Calculated properties

CaRhBi (Pnma) was studied in r2SCAN, where its real part of the dielectric function at 633 nm equals 1.1 and its imaginary part of the relative permittivity at 633 nm equals 8.0.
monoclinic Ca2Pd2Cu (C2/c) was studied in r2SCAN, where its real part of the dielectric function at 633 nm equals -4.2 and its imaginary part of the relative permittivity at 633 nm equals 12.